First-principles data

dissociation of adsorbed cyclo[C(CH₂CH₃)(O)CCHCHCH] into cyclo[C(CH₂CH₃)(O)CCCHCH]* and H* on Ru(101̄5) by harmonic transition-state theory on RPBE//rev-vdW-DF2 → base-10 logarithm of the forward reaction rate constant in s⁻¹ at 200 °C 9.8, base-10 logarithm of the forward reaction rate constant in s⁻¹ at 300 °C 10.4, base-10 logarithm of the forward reaction rate constant in s⁻¹ at 400 °C 10.9, log10 of the reverse reaction rate per site in s⁻¹ at unit coverages and 300 °C 6.8
reaction MoCp2* → Mo(Cp)* + (Cp)* on Mo(110) by harmonic transition-state theory on r2SCAN+rVV10//rev-vdW-DF2 (remark: the same calculation in rev-vdW-DF2 missed its lab check on barriers) → base-10 logarithm of the forward reaction rate constant in s⁻¹ at 200 °C 7.5, base-10 logarithm of the forward reaction rate constant in s⁻¹ at 300 °C 8.6, base-10 logarithm of the forward reaction rate constant in s⁻¹ at 400 °C 9.3, log10 of the reverse reaction rate per site in s⁻¹ at unit coverages and 300 °C 7.7